LDA gives C13H10N4O5 (C2) (at 1 GPa) (remark: doubtful) an effective mass of electrons of 3.28 m_e.
PBEsol gives CaZrSe3 (Pnma, No. 62) (lattice parameters set to SrZrSe3 values) (remark: doubtful: the gap is so narrow that the bands may be inverted) an effective mass of electrons of 0.67 m_e.
SCAN+rVV10 predicts that PbHg3Te4 (I-42m, No. 121) (remark: doubtful: the gap is so narrow that the bands may be inverted) has an effective mass of electrons of 0.16 m_e.
LAK predicts that Rb2SnBr2I2 (I4/mmm, No. 139) has an effective mass of electrons of 0.23 m_e.
EV93 gives SnMg5Se4Te2 (P3m1, No. 156) an effective mass of electrons of 0.98 m_e.
r²SCAN+rVV10 gives SrAsH (R3m, No. 160) (under biaxial strain of +0.75% in the (0001) plane) an effective mass of electrons of 0.37 m_e.
rVV10 predicts that CH8N4O4Te (P-1, No. 2) (under biaxial strain of -1% in the (100) plane) (remark: doubtful: the cell isn't fully relaxed) has an effective mass of electrons of 1.01 m_e.
LDA+U predicts that CaCu2Se2 (P-3m1, No. 164) (lattice parameters set to CaCu2S2 values) has an effective mass of electrons of 0.14 m_e.